* rock-salt PbTe(0 0 1) surface (Fm-3m, cubic), film 9.8 angstroms in thickness: DFT (PBE) avg. NN distance r_NN 3.182 Å, vertical distance between the film's topmost and bottommost nuclei 6.484 Å, shortest interatomic distance 3.123 Å